Simulation summary

When Ca₂TeCl₂ (P-3m1) is calculated with PET-MAD-S 1.6 (machine-learned potential) (remark: without LO-TO splitting), the highest phonon wavenumber at q = 0 (without LO–TO splitting) is 235 1/cm. We ran DFT-r2SCAN on the (0001) surface of V3Se4 (P63/m) (8.3 Å film) and found that its IP is 4.79 eV. When Pt₇HfCa₂P₃ (F222) is calculated with TM, the density of electronic states g(E) within roughly 0.4 eV on either side of the Fermi level is 0.334 states/eV per atom. When a (10-10) film of Ga₆RhSr₂ (about 10 Å thick (on the ordered crystal's own axes)) is calculated with DFT-PBEsol, the density of electronic states g(E) within roughly 0.2 eV on either side of the Fermi level is 0.469 states/eV per atom. We ran DFT-PBEsol on Zn₂CdMgTe₄ (11-20) (P3m1) (4.4 Å film) and found that its IP is 5.73 eV. We ran HSE03 on Ru₃NbTaTi (110) (P4mm) (6.5 Å film) (remark: doubtful: it includes the strain energy of another functional's geometry) and found that its surface energy γ is 2.61 J/m^2. When Cu₆Ba₂P₃ (10-10) (P-62m) (13.3 Å film) is calculated with DFT-HSE06 (remark: doubtful), the workfunction is 2.40 eV. When PdPtHfSc (F-43m) is calculated with r2SCAN-L, the density of electronic states g(E) within roughly 0.4 eV on either side of the Fermi level is 0.832 states/eV per atom. We ran DFT (LDA) on a Pb(Sb) center in GaTi₃Zr₃Sb₂ (P-62m) (1 in 6) (remark: doubtful: it includes the strain energy of another functional's geometry) and found that its substitution energy E_sub is 1.42 eV. We ran DFT-HSE06 on WInTl₂O₃F₃ (R3) and found that its E_onset (α = 10 μm⁻¹) is 3.886 eV, its reflectance at 589 nm is 11.50 %, its index of refraction at 589 nm is 2.026, its extinction coefficient κ (λ = 589 nm) is 0.000, its index of refraction at 193 nm is 2.248 and its extinction coefficient κ (λ = 193 nm) is 0.950. When TlI₃ (001) (Pnma) (19.1 Å film) is calculated with HSE12, the IP is 6.98 eV. When In₅Se (010) (Cm) (3.8 Å film) is calculated with DFT-PBEsol (remark: doubtful: the cells may differ in a second way, such as a distortion that only some of them made, so their differences needn't come from the stated change), the workfunction is 4.23 eV. We ran DFT-r2SCAN on AlZnAuSc (110) (F-43m) (9.1 Å film) and found that its density of electronic states g(E) within roughly 0.2 eV on either side of the Fermi level is 0.417 states/eV per atom. When Ga₄In₂PSb₅ (P3m1) is calculated with DFT-HSE06, the theoretical E_gap (HOMO-LUMO) is 0.000 eV. We ran DFT-HSE06 on Cu₂Hf (10-11) (P6/mmm) (11.2 Å film) and found that its theoretical band-gap energy is 0.00 eV. When TlLuPo₂ (11-20) (R-3m) (6.6 Å film) is calculated with DFT-HSE06, the mean NN distance is 3.127 Å, the film thickness (nucleus to nucleus) is 5.026 Å and the smallest interatomic separation is 2.960 Å.